Relaxed structures from a DFT study of O on Sb's site at the Sb core of the 30° Shockley partial in AlSb (F-43m)

They can include metastable forms and reference structures, such as a clean host or a free molecule. Learned potentials proposed many of the starting structures, and made any amorphous part.

The defect in the dipole's cell (Al288OSb287, charge +1), relaxed in r2SCAN:
576
Lattice="23.3494 -21.4254 1.0394 22.1577 21.4254 -0.9375 0 0 17.4789" pbc="T T T"
Sb 13.609 10.231 -0.406
Al 16.147 11.116 -0.267
Al 31.301 11.19 -0.31
Sb 18.71 6.67 -0.221
Sb 26.31 6.679 -0.178
Al 21.241 7.556 -0.18
Al 28.825 7.577 -0.231
Sb 21.226 10.234 -0.194
Sb 28.799 10.255 -0.232
Al 23.753 11.125 -0.185
Sb 16.185 13.804 -0.236
Al 18.723 14.692 -0.159
Al 26.291 14.7 -0.172
Al 26.378 4.002 -0.118
Sb 23.769 13.803 -0.143
Sb 18.802 17.374 -0.06
Sb 26.331 17.373 -0.085
Al 23.984 0.431 0.034
Al 21.343 18.28 -0.034
Al 16.47 0.43 0.072
Sb 13.977 -0.451 0.169
Al 14.113 -3.107 0.294
Al 29.271 -3.121 0.25
Sb 34.466 -3.913 0.415
Al 34.446 -6.621 0.521
Al 11.648 -6.647 0.61
Sb 9.148 -7.571 0.669
Sb 11.618 -3.968 0.701
Al 6.681 -3.138 0.765
Al 37.026 -3.069 0.911
Sb 6.94 -0.479 0.986
Al 4.444 0.453 1.108
Sb 44.928 -0.464 1.178
Al 42.424 0.448 1.244
Sb 4.655 3.124 1.324
Sb 37.205 -0.408 1.383
Al 7.242 3.926 1.421
Sb 7.265 6.626 1.512
Al 37.58 4.091 1.622
Sb 37.618 6.755 1.67
Al 9.801 7.528 1.684
Al 11.763 0.015 1.82
Sb 12.227 2.798 1.755
Sb 35.075 3.259 1.818
Sb 14.836 6.547 1.846
Al 32.584 7.636 1.814
Sb 32.566 10.298 1.844
Al 12.343 11.159 1.752
Al 14.804 3.815 1.915
Sb 30.092 6.688 1.944
Al 17.377 7.492 1.945
Sb 17.4 10.191 1.927
Al 30.157 4.009 2.007
Sb 22.521 6.674 2.011
Al 25.044 7.569 2.006
Sb 25.027 10.25 1.996
Al 19.936 11.098 1.986
Al 27.548 11.159 1.959
Sb 19.972 13.786 2.028
Sb 27.567 13.844 1.999
Al 22.503 14.685 2.048
Sb 32.746 -0.454 2.119
Sb 20.054 3.109 2.055
Sb 27.649 3.109 2.069
Al 22.58 3.996 2.074
Sb 22.573 17.367 2.145
Al 25.104 18.272 2.124
Sb 25.292 -0.46 2.214
Al 20.197 0.438 2.236
Al 27.806 0.434 2.178
Sb 17.685 -0.455 2.286
Sb 20.413 -18.296 2.4
Al 22.937 -17.394 2.358
Sb 23.002 -14.718 2.447
Al 22.992 -6.691 2.448
Sb 22.924 -4.015 2.37
Al 17.847 -3.125 2.399
Al 25.448 -3.133 2.376
Al 17.974 -13.799 2.514
Al 25.534 -13.833 2.454
Sb 25.554 -11.153 2.484
Sb 17.977 -11.128 2.544
Al 28.09 -10.275 2.53
Al 20.497 -10.246 2.489
Sb 20.47 -7.572 2.469
Sb 28.078 -7.593 2.498
Sb 15.34 -4.006 2.502
Sb 30.566 -4.016 2.476
Al 33.092 -3.08 2.532
Al 15.414 -6.673 2.561
Al 30.609 -6.695 2.577
Al 35.059 0.718 2.63
Sb 33.168 -11.195 2.68
Al 12.925 -10.242 2.691
Sb 12.907 -7.573 2.742
Sb 35.717 -7.565 2.736
O 10.253 -0.826 2.718
Al 10.337 -2.702 2.794
Al 7.926 -6.649 2.865
Sb 7.944 -3.954 2.939
Al 38.264 -6.708 2.976
Al 8.64 0.086 3.04
Sb 38.329 -4.023 3.073
Al 40.891 -3.146 3.168
Sb 3.137 -0.474 3.237
Al 0.638 0.454 3.303
Sb 41.165 -0.474 3.408
Al 38.662 0.404 3.522
Sb 8.586 2.852 3.544
Sb 38.806 3.107 3.76
Al 11.074 3.859 3.899
Sb 11.076 6.572 3.887
Al 36.362 7.633 3.873
Al 33.869 4.186 4.011
Sb 33.827 6.825 4.006
Al 13.599 7.516 4.005
Sb 13.608 10.22 3.955
Al 31.304 11.158 4.046
Sb 16.183 3.058 4.138
Sb 18.69 6.643 4.143
Al 28.827 7.575 4.131
Sb 28.794 10.249 4.132
Al 16.142 11.117 4.097
Sb 16.173 13.808 4.133
Sb 31.425 3.109 4.18
Al 18.726 3.962 4.208
Al 26.376 3.997 4.246
Sb 26.312 6.674 4.187
Al 21.224 7.539 4.184
Sb 21.218 10.221 4.171
Al 23.745 11.117 4.181
Sb 23.767 13.797 4.222
Al 18.711 14.69 4.212
Al 26.29 14.695 4.197
Sb 13.575 -0.491 4.287
Al 16.174 0.383 4.349
Al 31.521 0.41 4.328
Sb 23.862 3.106 4.267
Sb 18.78 17.373 4.319
Sb 26.338 17.37 4.292
Al 21.318 18.277 4.337
Sb 21.512 -0.457 4.402
Sb 29.018 -0.462 4.407
Al 24.021 0.433 4.388
Sb 24.188 -18.293 4.538
Al 26.733 -17.403 4.546
Al 21.647 -3.129 4.543
Al 19.152 -17.397 4.598
Sb 26.796 -14.724 4.64
Al 21.738 -13.823 4.638
Sb 24.261 -7.582 4.642
Sb 19.134 -4.017 4.579
Sb 26.73 -4.027 4.583
Al 29.257 -3.127 4.626
Sb 19.217 -14.717 4.684
Al 29.343 -13.853 4.706
Sb 29.369 -11.164 4.726
Sb 21.754 -11.145 4.671
Al 24.281 -10.26 4.664
Al 16.717 -10.243 4.738
Sb 16.692 -7.575 4.723
Al 19.205 -6.688 4.655
Al 26.792 -6.704 4.667
Al 14.05 -3.085 4.68
Sb 14.205 -11.133 4.841
Al 31.906 -10.265 4.84
Sb 31.919 -7.566 4.785
Sb 34.486 -3.911 4.78
Al 11.591 -6.617 4.885
Al 34.453 -6.621 4.886
Sb 11.528 -3.907 4.903
Sb 9.122 -7.599 5.03
Al 6.698 -3.15 5.178
Sb 7.073 -0.493 5.232
Al 35.114 0.717 5.247
Al 37.068 -3.102 5.26
Al 4.523 0.436 5.358
Sb 44.851 -0.464 5.561
Al 42.347 0.449 5.647
Sb 37.435 -0.474 5.73
Sb 4.672 3.106 5.671
Al 7.257 3.901 5.7
Sb 7.272 6.61 5.825
Al 37.603 4.093 5.959
Sb 37.624 6.756 6.04
Al 9.803 7.514 6.036
Sb 35.114 3.236 6.143
Al 12.344 11.154 6.115
Sb 12.388 3.009 6.184
Sb 14.888 6.644 6.224
Al 32.577 7.64 6.217
Sb 32.561 10.299 6.224
Al 14.918 3.954 6.305
Al 30.146 4.012 6.345
Sb 30.084 6.689 6.312
Al 17.422 7.541 6.316
Sb 17.42 10.226 6.292
Al 27.522 11.107 6.329
Sb 20.046 3.102 6.409
Sb 27.639 3.107 6.438
Al 22.573 3.985 6.436
Sb 22.51 6.661 6.374
Al 25.033 7.547 6.369
Sb 25.003 10.222 6.363
Al 19.953 11.115 6.353
Sb 19.982 13.797 6.392
Sb 27.512 13.776 6.374
Al 22.51 14.693 6.413
Sb 17.651 -0.459 6.505
Sb 32.957 -0.395 6.475
Al 20.175 0.429 6.532
Sb 22.572 17.374 6.507
Al 25.096 18.288 6.485
Sb 25.262 -0.465 6.6
Al 27.765 0.433 6.577
Al 22.922 -17.392 6.727
Sb 22.918 -4.017 6.743
Al 17.849 -3.121 6.744
Al 25.441 -3.136 6.748
Al 12.647 0.356 6.684
Sb 20.395 -18.295 6.774
Sb 22.994 -14.715 6.817
Al 25.526 -13.824 6.819
Sb 20.467 -7.573 6.844
Al 22.989 -6.692 6.821
Sb 15.352 -4.032 6.824
Sb 30.59 -3.993 6.84
Al 17.978 -13.796 6.881
Sb 17.976 -11.127 6.917
Sb 25.553 -11.145 6.852
Al 28.091 -10.265 6.896
Al 20.495 -10.247 6.861
Sb 28.086 -7.581 6.866
Al 15.413 -6.699 6.905
Al 30.621 -6.679 6.943
Al 33.123 -3.047 6.888
Sb 33.17 -11.207 7.041
Al 12.923 -10.252 7.021
Sb 12.899 -7.585 7.011
Sb 35.713 -7.568 7.106
Al 7.864 -6.766 7.245
Al 10.373 -3.273 7.244
Sb 7.863 -4.114 7.341
Al 38.258 -6.707 7.355
Sb 38.311 -4.02 7.47
Al 40.869 -3.136 7.55
Sb 3.173 -0.455 7.524
Al 0.666 0.454 7.615
Al 8.01 0.462 7.579
Sb 10.375 -0.662 7.835
Sb 41.07 -0.455 7.828
Al 38.559 0.48 7.979
Sb 8.475 3.091 7.959
Sb 38.784 3.159 8.146
Al 36.356 7.639 8.241
Al 11.068 3.907 8.294
Sb 11.067 6.61 8.267
Sb 13.611 10.242 8.328
Al 33.867 4.064 8.357
Sb 33.85 6.736 8.366
Al 13.602 7.544 8.381
Al 31.291 11.143 8.424
Sb 16.265 3.104 8.519
Sb 31.389 3.136 8.54
Sb 18.721 6.678 8.515
Al 28.817 7.554 8.506
Sb 21.225 10.235 8.543
Sb 28.786 10.226 8.505
Al 16.152 11.124 8.467
Sb 16.185 13.81 8.5
Al 31.603 0.471 8.619
Sb 23.854 3.101 8.635
Al 18.784 4.002 8.584
Al 26.372 3.992 8.617
Sb 26.3 6.666 8.558
Al 21.249 7.557 8.555
Al 23.749 11.119 8.553
Sb 23.754 13.797 8.596
Al 18.723 14.696 8.578
Al 26.272 14.688 8.569
Sb 29.091 -0.451 8.744
Al 16.551 0.442 8.748
Sb 18.797 17.377 8.679
Sb 26.302 17.363 8.659
Al 21.336 18.283 8.706
Sb 14.095 -0.493 8.801
Sb 21.45 -0.454 8.755
Al 23.97 0.426 8.758
Sb 24.193 -18.293 8.894
Al 26.736 -17.4 8.895
Sb 19.117 -4.01 8.942
Al 21.632 -3.125 8.911
Al 19.147 -17.388 8.975
Sb 26.798 -14.723 8.994
Al 29.35 -13.871 9.044
Al 21.736 -13.82 9.01
Sb 21.755 -11.142 9.043
Al 24.282 -10.256 9.034
Sb 24.265 -7.578 9.011
Al 19.188 -6.684 9.023
Al 26.797 -6.696 9.034
Sb 26.738 -4.017 8.95
Al 14.139 -3.166 9.034
Al 29.269 -3.121 8.989
Sb 19.213 -14.71 9.058
Sb 29.371 -11.176 9.081
Al 16.704 -10.246 9.109
Sb 16.671 -7.575 9.094
Sb 14.179 -11.113 9.212
Al 31.906 -10.269 9.201
Sb 31.915 -7.57 9.152
Sb 34.467 -3.913 9.154
Al 11.684 -6.853 9.271
Al 34.447 -6.622 9.256
Sb 11.71 -4.229 9.295
Sb 9.136 -7.631 9.402
Al 6.648 -3.153 9.531
Al 37.028 -3.068 9.649
Sb 6.708 -0.463 9.697
Al 4.264 0.483 9.798
Sb 44.925 -0.46 9.909
Al 42.419 0.448 9.98
Sb 37.209 -0.407 10.124
Sb 4.619 3.14 10.058
Al 7.19 4.01 10.126
Sb 7.244 6.688 10.225
Al 37.577 4.101 10.366
Sb 37.611 6.768 10.42
Al 9.797 7.545 10.418
Sb 12.443 3.079 10.537
Al 12.346 11.169 10.489
Sb 35.074 3.262 10.56
Sb 14.91 6.682 10.591
Al 32.582 7.627 10.557
Sb 32.566 10.286 10.587
Al 14.969 4.002 10.669
Al 30.152 4.004 10.748
Sb 22.521 6.672 10.749
Sb 30.089 6.681 10.685
Al 17.443 7.566 10.687
Al 25.042 7.556 10.745
Sb 17.429 10.247 10.667
Sb 25.012 10.232 10.735
Al 19.962 11.129 10.726
Al 27.53 11.118 10.697
Sb 27.526 13.79 10.736
Sb 10.447 -0.657 10.755
Sb 20.069 3.114 10.793
Sb 27.642 3.106 10.808
Al 22.59 3.996 10.813
Sb 19.981 13.81 10.769
Al 22.51 14.699 10.79
Sb 25.276 -0.46 10.947
Sb 32.746 -0.452 10.86
Al 27.794 0.431 10.916
Al 12.838 0.454 10.934
Sb 22.57 17.378 10.889
Al 25.095 18.285 10.869
Sb 17.733 -0.45 10.993
Al 20.233 0.442 10.959
Sb 20.407 -18.296 11.136
Al 22.929 -17.391 11.089
Sb 22.918 -4.012 11.107
Al 17.874 -3.122 11.136
Al 25.443 -3.133 11.114
Sb 23 -14.715 11.183
Al 25.531 -13.828 11.185
Sb 25.553 -11.15 11.219
Al 20.492 -10.245 11.23
Sb 20.463 -7.57 11.208
Sb 28.078 -7.591 11.231
Al 22.987 -6.689 11.187
Sb 15.376 -4.029 11.234
Sb 30.565 -4.014 11.214
Al 17.972 -13.796 11.257
Sb 17.971 -11.126 11.286
Al 28.09 -10.273 11.255
Al 15.418 -6.7 11.296
Al 30.61 -6.694 11.313
Al 33.092 -3.079 11.271
Sb 33.169 -11.182 11.415
Al 12.931 -10.265 11.44
Al 10.411 -3.26 11.407
Al 35.061 0.72 11.37
Sb 12.915 -7.605 11.489
Sb 35.72 -7.557 11.474
Al 7.88 -6.747 11.598
Al 38.268 -6.703 11.715
Sb 7.896 -4.086 11.663
Sb 38.332 -4.019 11.813
Al 8.178 0.463 11.759
Al 40.894 -3.141 11.91
Sb 3.099 -0.46 11.997
Al 0.608 0.457 12.053
Sb 41.176 -0.47 12.154
Al 38.669 0.405 12.264
Sb 8.511 3.092 12.293
Sb 38.808 3.11 12.499
Sb 11.076 6.622 12.632
Al 36.357 7.65 12.63
Al 11.094 3.92 12.663
Sb 13.614 10.251 12.7
Al 33.868 4.188 12.755
Sb 33.826 6.829 12.753
Al 13.61 7.554 12.753
Al 16.152 11.136 12.841
Al 31.31 11.158 12.791
Sb 16.256 3.119 12.897
Sb 31.423 3.11 12.922
Sb 18.723 6.68 12.888
Sb 26.314 6.675 12.929
Al 21.251 7.562 12.928
Al 28.829 7.575 12.875
Sb 21.232 10.241 12.914
Sb 28.799 10.249 12.874
Al 23.758 11.129 12.924
Sb 16.178 13.824 12.877
Al 26.298 14.704 12.937
Sb 23.863 3.108 13.011
Al 18.785 4.003 12.96
Al 26.377 3.998 12.989
Sb 23.776 13.809 12.964
Al 18.718 14.701 12.956
Sb 26.362 17.383 13.021
Sb 29.012 -0.462 13.145
Al 24.019 0.434 13.132
Al 31.517 0.411 13.067
Sb 18.785 17.383 13.064
Al 21.324 18.285 13.086
Sb 13.926 -0.462 13.215
Sb 21.508 -0.452 13.153
Al 16.431 0.453 13.15
Sb 24.169 -18.289 13.275
Al 19.154 -17.395 13.339
Al 26.705 -17.385 13.283
Sb 19.139 -4.013 13.326
Sb 26.728 -4.028 13.322
Al 21.651 -3.125 13.287
Sb 19.219 -14.715 13.424
Sb 26.787 -14.709 13.377
Al 21.741 -13.823 13.379
Al 29.327 -13.822 13.438
Sb 21.755 -11.144 13.41
Al 24.283 -10.26 13.404
Sb 24.26 -7.582 13.38
Al 19.201 -6.686 13.399
Al 26.793 -6.708 13.406
Al 14.1 -3.129 13.405
Al 29.255 -3.127 13.365
Sb 29.364 -11.14 13.461
Al 16.713 -10.241 13.485
Sb 16.686 -7.573 13.475
Sb 31.92 -7.558 13.523
Sb 34.487 -3.908 13.519
Sb 14.194 -11.111 13.616
Al 31.907 -10.255 13.577
Al 34.455 -6.617 13.626
Al 11.627 -6.641 13.658
Sb 11.586 -3.948 13.695
Sb 9.14 -7.601 13.768
Al 6.732 -3.143 13.892
Al 37.069 -3.1 14.001
Sb 7.011 -0.468 14.003
Al 35.116 0.717 13.987
Al 4.488 0.452 14.132
Sb 44.867 -0.459 14.333
Al 42.358 0.448 14.401
Sb 4.64 3.128 14.406
Sb 37.438 -0.473 14.47
Al 7.189 4.012 14.46
Sb 7.251 6.69 14.579
Al 37.605 4.093 14.7
Sb 37.627 6.757 14.783
Al 9.799 7.546 14.784
Sb 12.408 3.072 14.921
Sb 35.117 3.236 14.883
Al 12.346 11.165 14.864
Al 14.936 3.991 15.044
Sb 14.901 6.674 14.965
Al 32.579 7.654 14.963
Sb 17.429 10.243 15.035
Sb 32.564 10.317 14.976
Al 30.147 4.018 15.088
Sb 22.521 6.673 15.121
Sb 30.088 6.697 15.056
Al 17.435 7.561 15.057
Al 25.044 7.562 15.113
Sb 25.018 10.239 15.106
Al 19.963 11.127 15.095
Al 27.538 11.133 15.069
Sb 19.992 13.808 15.135
Sb 27.543 13.808 15.11
Sb 32.956 -0.394 15.212
Sb 20.06 3.112 15.17
Sb 27.641 3.111 15.18
Al 22.585 3.996 15.186
Al 22.522 14.703 15.156
Sb 22.594 17.383 15.247
Al 25.124 18.296 15.222
Sb 17.706 -0.452 15.347
Sb 25.261 -0.463 15.345
Al 20.217 0.44 15.318
Al 27.764 0.435 15.319
Al 12.708 0.438 15.418
Sb 20.397 -18.295 15.517
Al 22.924 -17.392 15.476
Sb 22.92 -4.016 15.487
Al 17.86 -3.122 15.498
Al 25.443 -3.135 15.489
Sb 22.998 -14.715 15.56
Al 17.981 -13.795 15.623
Al 25.53 -13.823 15.569
Sb 25.555 -11.144 15.594
Al 28.094 -10.268 15.646
Al 20.498 -10.246 15.602
Sb 20.468 -7.572 15.585
Sb 28.087 -7.583 15.608
Al 22.99 -6.691 15.561
Sb 15.359 -4.021 15.589
Sb 30.589 -3.992 15.579
Al 33.122 -3.046 15.628
Sb 17.978 -11.124 15.66
Al 15.412 -6.686 15.661
Al 30.621 -6.678 15.684
Sb 33.169 -11.182 15.785
Al 12.914 -10.198 15.803
Sb 35.715 -7.559 15.85
Sb 12.882 -7.515 15.842
Al 7.898 -6.713 15.972
Al 10.422 -3.081 16
Al 38.26 -6.703 16.1
Sb 7.934 -4.052 16.058
Sb 38.312 -4.017 16.212
Al 40.872 -3.135 16.294
Sb 3.231 -0.451 16.33
Al 8.142 0.474 16.284
Al 0.708 0.45 16.392
Sb 10.546 -0.491 16.636
Sb 41.072 -0.455 16.574
Al 38.561 0.476 16.719
Sb 8.445 3.121 16.652
Sb 38.789 3.154 16.884
Al 11.023 3.907 17.033
Sb 11.058 6.612 17
Al 36.358 7.642 16.982
Al 33.869 4.065 17.096
Sb 33.852 6.739 17.107
Al 13.59 7.53 17.127
Sb 16.234 3.088 17.261
Sb 31.392 3.137 17.279
Al 18.759 3.995 17.333
Al 31.605 0.472 17.358
Sb 23.862 3.107 17.383
Sb 21.467 -0.452 17.533
Sb 29.095 -0.451 17.482
Sb 24.2 -18.294 17.643
Al 19.151 -17.39 17.718
Al 26.742 -17.403 17.654
Sb 26.802 -14.726 17.747
Sb 19.12 -4.01 17.695
Sb 26.741 -4.019 17.691
Al 21.636 -3.125 17.658
Sb 19.218 -14.712 17.797
Al 29.353 -13.872 17.827
Al 21.74 -13.821 17.752
Sb 29.372 -11.177 17.841
Sb 21.759 -11.143 17.782
Al 24.286 -10.257 17.777
Sb 16.673 -7.567 17.844
Sb 24.269 -7.579 17.751
Al 19.191 -6.684 17.767
Al 26.8 -6.697 17.777
Al 16.706 -10.238 17.853
Sb 31.914 -7.568 17.895
Sb 14.184 -11.108 17.959
Al 31.905 -10.266 17.951
